Simulation summary

We ran AFQMC on BaBePH (P3m1) and found that its atomization energy per atom is 3.629 eV per atom. When trigonal MgP2Zn2 (P-3m1) is calculated with AFQMC, the atomization energy per atom is 2.668 eV per atom. When orthorhombic As3B2Ga (Imm2) is calculated with AFQMC, the atomization energy per atom is 4.088 eV per atom. In experiments on HNa (Fm-3m), the cohesive energy is 1.99 eV per atom (atomization energy per formula unit). When hexagonal HNa (P63/mmc) is calculated with AFQMC, the atomization energy per atom is 1.976 eV per atom. We ran AFQMC on Pb2STe (R-3m) and found that its atomization energy per atom is 3.547 eV per atom. When MgCdO2 (R3m) is calculated with AFQMC, the atomization energy per atom is 4.051 eV per atom. When Cu2HOCl (P4mm) is calculated with AFQMC, the atomization energy per atom is 3.352 eV per atom. When hexagonal ordered Cs0.5Rb0.5Br (P-6m2) is calculated with AFQMC, the atomization energy per atom is 3.079 eV per atom. We ran AFQMC on monoclinic O2Se (C2/c) and found that its atomization energy per atom is 3.278 eV per atom. We ran AFQMC on PNS (I212121) and found that its atomization energy per atom is 3.927 eV per atom. We ran AFQMC on trigonal HKNaSb (P3m1) and found that its atomization energy per atom is 2.132 eV per atom. When tetragonal AlBiO2S (P4mm) is calculated with AFQMC, the atomization energy per atom is 4.785 eV per atom. In the lab, BeO (P63mc) shows a cohesive energy of 1183.1 kJ/mol (298.15 K, enthalpy of atomisation at 298 K). When zinc-blende BeO is calculated with AFQMC, the atomization energy per atom is 6.166 eV per atom. In the lab, ClNa (rock-salt, Fm-3m) shows a cohesive energy of 3.25 eV per atom. When hexagonal ClNa (P63/mmc) is calculated with AFQMC, the atomization energy per atom is 3.285 eV per atom. When trigonal F2N2SiSr2 (P-3m1) is calculated with AFQMC, the atomization energy per atom is 4.907 eV per atom. When trigonal As2Ba2Sr (P-3m1) is calculated with AFQMC, the atomization energy per atom is 3.429 eV per atom. We ran AFQMC on tetragonal Al2BeN4Si (I-42m) and found that its atomization energy per atom is 5.815 eV per atom. Experiment gives BeS (F-43m) a cohesive energy of 200.8 kcal/mol (zincblende). We ran AFQMC on zinc-blende BeS and found that its atomization energy per atom is 4.571 eV per atom. When orthorhombic ordered In0.4Al0.6As (Imm2) is calculated with AFQMC, the atomization energy per atom is 3.579 eV per atom. We ran AFQMC on tetragonal Ca2F2S (I4/mmm) and found that its atomization energy per atom is 5.096 eV per atom. We ran AFQMC on rhombohedral FMg2N (R-3m) and found that its atomization energy per atom is 4.145 eV per atom. We ran AFQMC on BSH (P21/m) and found that its atomization energy per atom is 4.088 eV per atom. When rhombohedral AlPSZn (R3m) is calculated with AFQMC, the atomization energy per atom is 3.764 eV per atom. We ran AFQMC on trigonal FH2Li3 (P-3m1) and found that its atomization energy per atom is 3.123 eV per atom.